TiPdZnAl (F-43m), neutral Al vacancy, 32-atom cell, from the pure elements / r²SCAN+SOC / ΔEf 1.45 eV
Zr2Rh3Si (R-3m), neutral Rh-on-Si antisite defect, pure-element reservoirs, 24-atom supercell / DFT-PBEsol / ΔEf 1.92 eV
Nb3Ni2 (I4/mmm), neutral vacant Ni site, 25-atom supercell, Nb-rich conditions / MACE-MPA-0 (machine-learned potential) / ΔEf 1.38 eV
H4FeO2Br2 (C2/m), neutral vacant O site, pure-element reservoirs, 36-atom supercell / DFT-PBEsol / ΔEf 3.37 eV
Sr6Sn2O (P2_1/c), neutral vacant Sr site (site 2 of 3), pure-element reservoirs, 36-atom supercell / PET-OMat-S (machine-learned potential) / ΔEf 0.58 eV
Ba2PtNi (R3m), neutral vacant Ni site, pure-element reservoirs, 28-atom supercell / MACE-MPA-0 (machine-learned potential) / ΔEf 0.11 eV
Sc4BiSe3 (Pmmm), neutral Se self-interstitial, pure-element reservoirs, 32-atom supercell / DFT (LDA) (remark: doubtful: it includes the strain energy of another functional's geometry) / ΔEf 0.68 eV
NbMnAu2 (P4/mmm), neutral vacant Au site, pure-element reservoirs, 32-atom supercell / DFT-HSE06 (remark: doubtful: it includes the strain energy of another functional's geometry) / ΔEf 1.40 eV
Ta3WC3 (R3m), neutral vacant Ta site (site 2 of 3), pure-element reservoirs, 28-atom supercell / DFT-r2SCAN / ΔEf 3.97 eV
Ca6Au5Cu (Cmmm), neutral Ca-on-Au antisite defect (site 1 of 3), pure-element reservoirs, 36-atom supercell / PET-MAD-S 1.6 (machine-learned potential) / ΔEf 2.22 eV
La3CrAl3Ge2 (P31m), neutral Ge vacancy, 27-atom cell, from the pure elements / DFT-r2SCAN (remark: doubtful) / ΔEf 2.28 eV
HfZrPd4In2 (P-6m2), neutral In-on-Pd antisite defect (next to 3 Hf, 3 In, 4 Pd and 1 Zr), pure-element reservoirs, 32-atom supercell / DFT (LDA) (remark: doubtful: it includes the strain energy of another functional's geometry) / ΔEf 0.71 eV
Sn7Si9 (Cm), neutral Sn-on-Si antisite (site 2 of 9), 48-atom cell, Si-rich / DFT-r2SCAN / ΔEf -0.31 eV
SrNb6Sn6 (P6/mmm), neutral Sr-on-Sn antisite defect (site 3 of 3), pure-element reservoirs, 26-atom supercell / DFT-PBEsol / ΔEf 1.17 eV
TiV5Sb2 (P-4m2), neutral Ti-on-V antisite (site 1 of 2), 32-atom cell, from the pure elements / SevenNet-l3i5 (machine-learned potential) / ΔEf -0.08 eV
Ti3VC2P2 (P3m1), neutral P-on-C antisite defect (next to 3 Ti and 3 V), pure-element reservoirs, 32-atom supercell / DFT-PBEsol / ΔEf 0.36 eV
InAlSb2 (R3m), neutral vacant Sb site (next to 1 Al and 3 In), pure-element reservoirs, 32-atom supercell / DFT-r2SCAN (remark: doubtful) / ΔEf 2.69 eV
Cd2SeTe (P3m1), neutral Cd-on-Te antisite, 36-atom cell, from the pure elements / TM (remark: doubtful: it includes the strain energy of another functional's geometry) / ΔEf 3.08 eV
Ir7Pt (Fm-3m), neutral O interstitial, 32-atom cell, Pt-rich / DFT-PBEsol / ΔEf 2.77 eV
In4Ga2PAs5 (Pmm2), neutral vacant As site (site 4 of 5), pure-element reservoirs, 24-atom supercell / PET-OMat-S+D3(BJ) (machine-learned potential) / ΔEf 1.91 eV
NiZn6 (Cmcm), neutral Zn vacancy (next to 2 Ni and 9 Zn), 28-atom cell, Ni-rich / DFT-r2SCAN / ΔEf 0.82 eV
NbSi (P2_13), neutral vacant Nb site, 32-atom supercell, Si-rich conditions / PET-OMAD-S (machine-learned potential) / ΔEf 2.31 eV
W3Cr2N5 (P-6m2), neutral vacant Cr site, pure-element reservoirs, 40-atom supercell / PET-OMat-S (machine-learned potential) / ΔEf 0.56 eV
Sr2Au3Ga6 (P31m), neutral vacant Ga site (3-fold site), pure-element reservoirs, 33-atom supercell / MACE-MPA-0 (machine-learned potential) / ΔEf 1.01 eV